DFT results

Task: estimate the DFT-r2SCAN result for CuIn2PS2 in I-4m2, No. 119.
Answer: magnitude of the S quadrupole coupling constant 10.1 MHz and highest pure quadrupole resonance frequency of sulfur 5.78 MHz

Q: What does DFT-r2SCAN give for BaMg2Pd2Ga2 in R-3m, No. 166?
A: The magnitude of the Mg quadrupole coupling constant is 6.07 MHz, the highest pure quadrupole resonance frequency of magnesium is 1.82 MHz, the electric field gradient (EFG) Vzz at gallium nuclei is 4.33 ×10²¹ V/m², the EFG asymmetry parameter η at the Ga site is 0.00, the magnitude of the Ga quadrupole coupling constant is 17.9 MHz and the highest pure quadrupole resonance frequency of gallium is 8.95 MHz.

Q: What does r2SCAN+rVV10 give for C11H11CuNO7 in P-1, No. 2?
A: The magnitude of the Cu quadrupole coupling constant is 82.3 MHz and the highest pure quadrupole resonance frequency of copper is 41.6 MHz.

Task: estimate the DFT-r2SCAN result for PbSb2O6-type CaSb2O6 in P-31m.
Answer: magnitude of the Sb quadrupole coupling constant 64.3 MHz, highest pure quadrupole resonance frequency of antimony 19.3 MHz, electric field gradient (EFG) Vzz at oxygen nuclei -9.23 ×10²¹ V/m², EFG asymmetry parameter η at the O site 0.79, magnitude of the O quadrupole coupling constant 5.71 MHz and highest pure quadrupole resonance frequency of oxygen 1.56 MHz

Task: estimate the DFT-r2SCAN result for La3BeCrS7 in P63, No. 173.
Answer: magnitude of the Be quadrupole coupling constant 0.046 MHz, highest pure quadrupole resonance frequency of beryllium 0.023 MHz, electric field gradient (EFG) Vzz at chromium nuclei -0.87 ×10²¹ V/m², EFG asymmetry parameter η at the Cr site 0.00, magnitude of the Cr quadrupole coupling constant 3.17 MHz and highest pure quadrupole resonance frequency of chromium 1.58 MHz

Task: estimate the DFT-r2SCAN result for Ba3Pt4Zn4 in I-43m, No. 217.
Answer: magnitude of the Zn quadrupole coupling constant 5.16 MHz and highest pure quadrupole resonance frequency of zinc 1.55 MHz

Q: What does DFT-r2SCAN give for Ca2IrZn6 in P-3m1, No. 164?
A: The magnitude of the Zn quadrupole coupling constant is 15.2 MHz and the highest pure quadrupole resonance frequency of zinc is 4.53 MHz.

Q: What does r2SCAN+U give for NiMnO2F2 in P2/c, No. 13?
A: The magnitude of the Mn quadrupole coupling constant is 31.8 MHz, the highest pure quadrupole resonance frequency of manganese is 9.53 MHz, the electric field gradient (EFG) Vzz at oxygen nuclei is -10.4 ×10²¹ V/m², the EFG asymmetry parameter η at the O site is 0.25, the magnitude of the O quadrupole coupling constant is 6.45 MHz and the highest pure quadrupole resonance frequency of oxygen is 1.91 MHz.

Task: estimate the DFT-r2SCAN result for potassium sodalite (K4Al3Si3O12Cl).
Answer: magnitude of the O quadrupole coupling constant 4.12 MHz, highest pure quadrupole resonance frequency of oxygen 1.23 MHz and electric field gradient (EFG) Vzz at chlorine nuclei 0.00 ×10²¹ V/m²

Task: estimate the r2SCAN+U result for NaGdCu6O8 in Pm-3, No. 200.
Answer: magnitude of the Gd quadrupole coupling constant 27.5 MHz, highest pure quadrupole resonance frequency of gadolinium 14.3 MHz, electric field gradient (EFG) Vzz at copper nuclei -3.64 ×10²¹ V/m², EFG asymmetry parameter η at the Cu site 0.12, magnitude of the Cu quadrupole coupling constant 19.3 MHz and highest pure quadrupole resonance frequency of copper 9.70 MHz

Task: estimate the r2SCAN+U+rVV10 result for K3CaMn2Cl9 in P-3m1, No. 164.
Answer: magnitude of the Mn quadrupole coupling constant 1.01 MHz and highest pure quadrupole resonance frequency of manganese 0.303 MHz

Q: What does DFT-r2SCAN give for ThNi2H2 in P6/mmm, No. 191?
A: The magnitude of the Ni quadrupole coupling constant is 13.2 MHz, the highest pure quadrupole resonance frequency of nickel is 6.59 MHz, the electric field gradient (EFG) Vzz at hydrogen nuclei is 0.30 ×10²¹ V/m², the EFG asymmetry parameter η at the H site is 0.00, the magnitude of the H quadrupole coupling constant is 0.021 MHz and the highest pure quadrupole resonance frequency of hydrogen is 0.016 MHz.

Q: What does DFT-r2SCAN give for HfZr2NbZn8 in R3m?
A: The magnitude of the Nb quadrupole coupling constant is 33.4 MHz and the highest pure quadrupole resonance frequency of niobium is 5.56 MHz.

Q: What does DFT-r2SCAN give for Ba3Pd4Zn2In2 in P-3m1, No. 164?
A: The magnitude of the In quadrupole coupling constant is 28.5 MHz and the highest pure quadrupole resonance frequency of indium is 4.75 MHz.

Task: estimate the DFT-r2SCAN result for Y2Fe2Al2C in C2/m, No. 12.
Answer: magnitude of the Al quadrupole coupling constant 5.69 MHz, highest pure quadrupole resonance frequency of aluminum 1.53 MHz, electric field gradient (EFG) Vzz at carbon nuclei -1.71 ×10²¹ V/m² and EFG asymmetry parameter η at the C site 0.49

Q: What does DFT-r2SCAN give for LaScGe2 in Pnma, No. 62?
A: The magnitude of the Sc quadrupole coupling constant is 4.46 MHz and the highest pure quadrupole resonance frequency of scandium is 0.919 MHz.

Q: What does r2SCAN+rVV10 give for VHSe in P21/m, No. 11?
A: The magnitude of the H quadrupole coupling constant is 0.034 MHz, the highest pure quadrupole resonance frequency of hydrogen is 0.027 MHz, the electric field gradient (EFG) Vzz at selenium nuclei is 13.0 ×10²¹ V/m² and the EFG asymmetry parameter η at the Se site is 0.92.

Q: What does DFT-r2SCAN give for CuAuGa2Se4 in I-42m, No. 121?
A: The magnitude of the Ga quadrupole coupling constant is 7.02 MHz, the highest pure quadrupole resonance frequency of gallium is 3.51 MHz, the electric field gradient (EFG) Vzz at selenium nuclei is -18.1 ×10²¹ V/m² and the EFG asymmetry parameter η at the Se site is 0.72.

Q: What does DFT-r2SCAN give for CaAu6Al in P4/mmm, No. 123?
A: The magnitude of the Al quadrupole coupling constant is 2.49 MHz and the highest pure quadrupole resonance frequency of aluminum is 0.746 MHz.

Q: What does DFT-r2SCAN give for LiGeF5 in C2/c?
A: The magnitude of the Ge quadrupole coupling constant is 64.4 MHz and the highest pure quadrupole resonance frequency of germanium is 10.7 MHz.

Q: What does r2SCAN+rVV10 give for RbBrCl6 in C2/m, No. 12?
A: The magnitude of the Br quadrupole coupling constant is 768 MHz and the highest pure quadrupole resonance frequency of bromine is 384 MHz.

Task: estimate the DFT-r2SCAN result for SrCu2O2 in I41/amd, No. 141.
Answer: magnitude of the Cu quadrupole coupling constant 51.9 MHz, highest pure quadrupole resonance frequency of copper 27.1 MHz, electric field gradient (EFG) Vzz at oxygen nuclei -3.56 ×10²¹ V/m², EFG asymmetry parameter η at the O site 0.52, magnitude of the O quadrupole coupling constant 2.20 MHz and highest pure quadrupole resonance frequency of oxygen 0.631 MHz

Task: estimate the DFT-r2SCAN result for NiV2Se4 in C2/m.
Answer: magnitude of the V quadrupole coupling constant 2.68 MHz and highest pure quadrupole resonance frequency of vanadium 0.573 MHz

Q: What does r2SCAN+rVV10 give for UHBrCl in R3m?
A: The magnitude of the Br quadrupole coupling constant is 25.3 MHz, the highest pure quadrupole resonance frequency of bromine is 12.7 MHz, the electric field gradient (EFG) Vzz at chlorine nuclei is -0.159 ×10²¹ V/m², the EFG asymmetry parameter η at the Cl site is 0.50, the magnitude of the Cl quadrupole coupling constant is 0.314 MHz and the highest pure quadrupole resonance frequency of chlorine is 0.164 MHz.

Task: estimate the r2SCAN+U result for KMn(HCO2)3 in C2/c, No. 15.
Answer: magnitude of the Mn quadrupole coupling constant 12.0 MHz and highest pure quadrupole resonance frequency of manganese 3.59 MHz

Task: estimate the DFT-r2SCAN result for Sc4TiN4 in I4/m.
Answer: magnitude of the Ti quadrupole coupling constant 50.4 MHz, highest pure quadrupole resonance frequency of titanium 10.8 MHz, electric field gradient (EFG) Vzz at nitrogen nuclei -1.42 ×10²¹ V/m², EFG asymmetry parameter η at the N site 0.28, magnitude of the N quadrupole coupling constant 0.700 MHz and highest pure quadrupole resonance frequency of nitrogen 0.574 MHz

Task: estimate the DFT-r2SCAN result for ThMgSn in I4/mmm, No. 139.
Answer: magnitude of the Mg quadrupole coupling constant 2.65 MHz, highest pure quadrupole resonance frequency of magnesium 0.791 MHz, electric field gradient (EFG) Vzz at tin nuclei 5.40 ×10²¹ V/m² and EFG asymmetry parameter η at the Sn site 0.00

Task: estimate the r2SCAN+U result for SrCu(TeO3)2 in C2/c.
Answer: magnitude of the Cu quadrupole coupling constant 40.8 MHz, highest pure quadrupole resonance frequency of copper 20.4 MHz, electric field gradient (EFG) Vzz at tellurium nuclei -44.3 ×10²¹ V/m² and EFG asymmetry parameter η at the Te site 0.24

Q: What does r2SCAN+U give for CsMoF5 in C2/c, No. 15?
A: The magnitude of the Mo quadrupole coupling constant is 0.863 MHz and the highest pure quadrupole resonance frequency of molybdenum is 0.255 MHz.

Q: What does DFT-r2SCAN give for Sc2Zr2Ir3 in R-3m, No. 166?
A: The magnitude of the Zr quadrupole coupling constant is 29.9 MHz and the highest pure quadrupole resonance frequency of zirconium is 8.96 MHz.

Q: What does r2SCAN+U give for Cs2U3TaO12 in C2/m, No. 12?
A: The magnitude of the Ta quadrupole coupling constant is 281 MHz and the highest pure quadrupole resonance frequency of tantalum is 56.4 MHz.

Q: What does DFT-r2SCAN give for YRhIrB2 in I-4m2, No. 119?
A: The magnitude of the B quadrupole coupling constant is 0.881 MHz and the highest pure quadrupole resonance frequency of boron is 0.450 MHz.